Simulation summary

[r2SCAN] As3Ga2In5Sb4 (space group Cm, no. 8), neutral antisite antimony on the indium sublattice (site 5 of 5), 42-site supercell: average displacement of first-nearest-neighbor atoms away from the defect site = 0.119 Å, greatest distance moved by any host atom = 0.286 Å
[PBEsol] InYAl2N4 (space group P3m1), neutral Y vacancy, under +3% of biaxial strain in the (0001) plane (on the ordered crystal's own axes), 32-atom cell: average displacement of first-nearest-neighbor atoms away from the defect site = 0.265 Å, greatest distance moved by any host atom = 1.098 Å